Calculated properties

When Ag2PS3 in C2/m is calculated with r²SCAN+D4, the net moment is 0.00 μB/atom.

When W6Ni8Be15 in Fm-3m is calculated with DFT (r2SCAN), the net moment is 0.00 μB/atom.

When CaLaNiO<sub>4</sub> in I4mm, #107 is calculated with r²SCAN+U (remark: the magnetic order is undecided), the net moment is 0.14 μB/atom.

When Ra<sub>2</sub>NbWO<sub>6</sub> in Fm-3m, #225 is calculated with r²SCAN+U, the net moment is 0.00 μB/atom.